gas-phase dissociative ionization e⁻ + tBuNHNH2 → NHtBu + NH2⁺ + 2 e⁻, parent molecule: tert-butylhydrazine
functional: ωB97M-V//ωB97X-D3(BJ)
thermochemical threshold energy at 0 K: 13.84 eV

gas-phase dissociative electron attachment e⁻ + AlCl(OSiMe3) → AlCl + OSiMe3⁻
functional: PBE0-D3(BJ)//ωB97X-D3(BJ)
remark: not checked against measurements
thermochemical threshold energy at 0 K: 0.91 eV

the gas-phase ion-pair formation e⁻ + ReOBr → ReO⁺ + Br⁻ + e⁻
functional: CCSD(T)//ωB97X-D3(BJ)
remark: not checked against measurements; some of this molecule's thresholds have a large triples correction; a ground state's spin is unsure
thermochemical threshold energy at 0 K: 9.23 eV

the gas-phase dissociative electron attachment e⁻ + RuI2(CO)4 → RuI(CO)4 + I⁻
functional: r2SCAN-D4//ωB97X-D3(BJ)
remark: not checked against measurements
thermochemical threshold energy at 0 K: -0.94 eV